Computed values

We ran DFT (PBE) on the (11-20) facet of vanadium manganese cobalt antimonide (V2MnCoSb2) [R3m, No. 160] (6.2 Å film) (remark: doubtful) and found that its average nearest-neighbor distance is 2.384 Å, its film thickness measured between the outermost atomic centers is 4.579 Å and its shortest interatomic distance is 2.266 Å.
We ran DFT (PBE) on the (100) facet of iridium nickel silicide (IrNiSi2) [Pmn21, No. 31] (5.2 Å film) and found that its average nearest-neighbor distance is 2.310 Å, its film thickness measured between the outermost atomic centers is 3.427 Å and its shortest interatomic distance is 2.267 Å.